clean GaAs(111)B-(2×2) surface, reaction Ga(C2H5)3(g) → Ga(C2H5)2* + C2H5* (dissociative adsorption) at two atoms of one trimer (bare As and bare As), cell cross-section 1.66 nm² parallel to the surface by transition-state theory on rev-vdW-DF2//r²SCAN+rVV10 (remark: r2SCAN+rVV10 missed its lab check on barriers) => lg(k/s⁻¹), adsorbed state → TS, at 400 °C 3.4, lg(k/s⁻¹), adsorbed state → TS, at 550 °C 5.1, lg(k/s⁻¹), adsorbed state → TS, at 700 °C 6.2
Cl loss from Si2Cl6* to give SiCl2SiCl3* and Cl* on the Si-terminated (111) facet of NiSi2 already carrying 15.6 Ni adatoms per nm², 1.15 nm² of surface per periodic cell by harmonic transition-state theory on r²SCAN+rVV10//rev-vdW-DF2 (remark: the same calculation in rev-vdW-DF2 missed its lab check on clean surfaces' barriers; the saddle is mainly another motion than the bond's breaking; may be too fast, as any rise to the separated fragments isn't counted) => log10 k_fwd (s⁻¹) at 200 °C 11.0, log10 k_fwd (s⁻¹) at 300 °C 11.2, log10 k_fwd (s⁻¹) at 400 °C 11.4, log10 of the fraction of gas-phase collisions with the surface that lead to reaction at 300 °C 0.0
monoclinic (P21/c) ZrO2 with Sc on 6.25% of the cation sites and W on 3.12% of the cation sites, stress-free, one quasi-random Zr29Sc2WO64 cell by r²SCAN+rVV10 => mean Z* of Sc 4.01 e, mean Z* of Zr 5.32 e, mean Z* of W 6.74 e, mean Z* of O -2.64 e
amorphous Ga-Zn oxide (Ga:Zn = 1:2), O atom (bonded to 1 Ga and 2 Zn; 2.95 Å from the defect) at an O vacancy (charge +2; the missing O was bonded to 1 Ga and 3 Zn; nearest metals Ga at 1.8 Å, Zn at 2.2 Å, Zn at 2.3 Å, Zn at 2.3 Å and Zn at 3.1 Å) by LAK on r²SCAN geometries (remark: such values missed their lab check; a learned potential made the glass) => nuclear quadrupole coupling constant C_Q of ¹⁷O 5.54 MHz
reaction NiCp2(g) + 43/4 O2(g) → Ni(s) + 10 CO2(g) + 7/2 H2(g) + 3/2 H2O(g) by ωB97M-V with measured sublimation enthalpies (remark: this method missed its lab check) => heat of reaction at 298 K (ΔH) -46.90 eV
Si₂Ge≡Si• defect at the SiO2/Si0.75Ge0.25(110) interface, Si0.75Ge0.25 pseudomorphic to Si, 0.8 Å into the Si0.75Ge0.25 from interface 2, total charge 0, reaction: Si-H → bare Si + H in a nearby bond by RPBE (remark: one path at one site in one model; more than one step, with one saddle converged; the same calculation in HSE06 missed its lab check) => activation barrier in the forward direction 2.42 eV
GaAl3P4 (P-43m, cubic), Mn replacing Al, ordered alloy, chemical potentials referenced to the elemental phases by r²SCAN with HSE06 band edges (remark: not checked against measurements) => formation energy ΔEf with the Fermi level at the center of the bandgap 1.21 eV, q minimizing the formation energy E_f(q) at EF = Eg/2 above the VBM -1 e
Re (P63/mmc, hexagonal), stretched along [10-10], otherwise unconstrained by r2SCAN meta-GGA (remark: in r2SCAN the structure is unstable, or nearly so, even before it's strained) => transverse strain ε_[-12-10] under an applied tensile strain of 1% -0.4 %, transverse strain ε_[-12-10] under an applied tensile strain of 2.5% -0.9 %, transverse strain ε_[-12-10] under an applied tensile strain of 5% -1.5 %, transverse strain ε_[-12-10] under an applied tensile strain of 7.5% -2.1 %, transverse strain ε_[-12-10] under an applied tensile strain of 10% -2.6 %, transverse strain ε_[-12-10] under an applied tensile strain of 12.5% -2.9 %